DFT results

monoclinic HfO2, Li–Lu defect pair (Li_i–Lu_Hf), charge +1, spin 1/2, about C1 symmetry, nucleus: Hf with 7 O at 2.04 to 2.22 Å, 2.14 Å from the atom with the most spin
functional: r2SCAN on HSE06 geometries
remark: the isotropic part lacks core polarization
isotropic ¹⁷⁷Hf hyperfine coupling a: -17.2 MHz
axial ¹⁷⁷Hf hyperfine coupling b (A∥ = a + 2b): -0.57 MHz